Simulation summary

| Compound | Case | Method | Remark | Adsorbate–surface Br–Si bond length [Å] | Height relative to the topmost heavy atom of the surface before adsorption [Å] |
|---|---|---|---|---|---|
| clean (100) surface of silicon with p(2×2) ordering of buckled dimers | Br atom (bonded to Si of the surface) of reacted TiBr4 (split into Br3Ti (on Si) and Br (on Si)), adsorption density 0.85 nm⁻² | r²SCAN+rVV10 | other products may be lower | 2.27 | 1.8 |
| bare β-Si3N4(0001) | Br atom (bonded to Si of the surface) of reacted HBr (split into Br (on Si) and H (on N)), coverage 0.67 per nm² | r²SCAN+rVV10 | the surface is metastable, as it has a lower form; other products may be lower | 2.19 | 1.8 |